DFT results

optB88-vdW//rev-vdW-DF2 run on SiI* + H* → HI* + Si* on Mo3Si (110), Si-terminated surface (remark: not checked against measurements) finished: energy change of the surface reaction, each species adsorbed on its own = 0.60 eV
r²SCAN+rVV10//rev-vdW-DF2 run on elementary step CH3CHC* → CH2CHC* + H* on the Si-terminated (011) surface of IrSi (axes b < a < c) (remark: the same calculation in rev-vdW-DF2 missed its lab check) finished: barrier height from the adsorbed reactant to the transition state = 1.03 eV
CCSD(T)//PBE0-D3(BJ) run on the gas-phase reaction Mg(acac)2(CO) → Mg(acac)2 + CO, acac: acetylacetonato (remark: not checked against measurements; a ligand is only loosely held) finished: enthalpy of bond dissociation at 298 K = 8.8 kJ mol⁻¹
DFT (r2SCAN) run on non-crystalline In–Ga–Zn oxide with [In]:[Ga]:[Zn] = 2:1:1, In atom (bonded to 6 O; 3.95 Å from the defect) at an O vacancy holding two H (charge +2; as one H on metal and a hydroxyl; the missing O was bonded to 2 Ga and 1 Zn; nearest metals Ga at 1.8 Å, Ga at 1.9 Å, Zn at 2.1 Å, Ga at 2.5 Å and Ga at 3.7 Å) (remark: such values missed their lab check, which had only other elements; a learned potential made the glass; the sign means little, as η is near 1) finished: ¹¹⁵In nuclear quadrupole coupling constant (C_Q) = 183 MHz, electric-field-gradient (EFG) asymmetry η = 0.99
HSE06 ΔSCF on r²SCAN+rVV10 geometries run on HfO2(-111) (monoclinic, hydroxylated, 2.3 terminal OH nm⁻² + 2.3 bridging OH nm⁻²), O atom (bonded to C and Si; one of 2 alike) of intact adsorbed Si(OEt)4, coverage = 0.76/nm2 (remark: not checked against measurements) finished: ΔBE(O 1s) vs. O bonded to C and Si in TEOS(g) = -1.22 eV
RPBE run on Σ19 (116)[1-10] symmetric tilt grain boundary in CsCl-type RuAl (remark: not checked against measurements) finished: grain boundary energy = 1.402 J m-2
harmonic transition-state theory on r²SCAN+rVV10//rev-vdW-DF2 run on Ru(10-11): H2* → 2 H* (remark: the same calculation in rev-vdW-DF2 missed its lab check on barriers; it probably has a faster way to split) finished: log10 of the forward rate constant in s⁻¹ at 200 °C = 13.0, log10 of the forward rate constant in s⁻¹ at 300 °C = 13.1, log10 of the forward rate constant in s⁻¹ at 400 °C = 13.1, log10(k_rev/s⁻¹) at 300 °C, per site at unit coverages = 5.7, log10 of the probability of reaction per surface impingement from the gas at 300 °C = 0.0
LAK ΔSCF on r²SCAN geometries run on TiN(001)–amorphous HfO2–TiN(001) junction with O added at an areal density of 5.2 nm⁻², Hf atom (bonded to 7 O at 2.02 to 2.54 Å; 3.4 Å into the amorphous HfO2 from the electrode's outer plane) in a stack (remark: atoms' shifts narrowly missed their lab check; one small model of the interface; the stack has a lower, rebuilt form; the oxide's binding energies are probably too high) finished: EB^F(Hf 4f, solid) − EB^V(Hf 4f, HfF4 gas) = -8.57 eV